Computed values

We ran HSE06 hybrid DFT on N on O's site next to interstitial H in HfO2 (Pca21) (charge -1, spin 1/2, on the O site with 3 Hf at a mean 2.10 Å, about C1 symmetry, nucleus: H with 1 N at 1.02 Å and 2 Hf at 2.37 to 2.41 Å, part of the defect, 2.76 Å from the atom with the most spin) (remark: this charge is never the stable one; the electron may be partly the host's own) and found that its isotropic ¹H HFCC a_iso is 1.17 MHz, its electron–nuclear dipolar coupling A_dip of ¹H (A∥ = A_iso + 2A_dip) is 1.44 MHz and its net spin within the atom's Voronoi cell is 0.005 electrons.
We ran HSE06 hybrid DFT on the Ti_Ga-H_i associate in beta-gallium(III) oxide (C2/m, monoclinic) (charge +1, spin 1/2, on the Ga site with 6 O at a mean 2.00 Å, about C1 symmetry, nucleus: H with 1 O at 0.98 Å, part of the defect, 2.86 Å from the atom with the most spin) and found that its isotropic ¹H HFCC a_iso is 0.59 MHz, its electron–nuclear dipolar coupling A_dip of ¹H (A∥ = A_iso + 2A_dip) is 3.25 MHz and its net spin within the atom's Voronoi cell is 0.001 electrons.
We ran HSE06 hybrid DFT on the La_Zr-H_i associate in zircon-type ZrSiO4 (charge -1, spin 1/2, about C1 symmetry, nucleus: H with 1 O at 0.99 Å, part of the defect, 2.61 Å from the atom with the most spin) (remark: this charge is never the stable one) and found that its isotropic ¹H HFCC a_iso is 8.67 MHz, its electron–nuclear dipolar coupling A_dip of ¹H (A∥ = A_iso + 2A_dip) is 4.24 MHz, its net spin within the atom's Voronoi cell is 0.016 electrons and its l = 0 projected spin population in the atom's PAW sphere is 0.002 electrons.
We ran PBEsol on HSE06 geometries on the Ga_Si-H_i associate in zinc-blende Si0.5Ge0.5 (an ordered alloy, charge -1, spin 1/2, about Cs symmetry, nucleus: H with 1 Si at 1.58 Å and 1 Ge at 1.72 Å, part of the defect, 1.58 Å from the atom with the most spin) (remark: this charge is never the stable one; probably depends on the cell's size) and found that its isotropic ¹H HFCC a_iso is -11.8 MHz, its electron–nuclear dipolar coupling A_dip of ¹H (A∥ = A_iso + 2A_dip) is 5.30 MHz and its net spin within the atom's Voronoi cell is 0.038 electrons.